Simulation summary

| compound | symmetry | system | functional | result |
|---|---|---|---|---|
| Sn3Ge5 | Cm | (001) plane strained biaxially by +2% | GGA-PBEsol | lowest optical-branch frequency at the BZ center (negative for an imaginary mode) 39.64 cm⁻¹ |
| TiTaRu4Al2 | P4/mmm | - | GAM | DOS near EF (about ±0.2 eV) 0.679 states/eV per atom |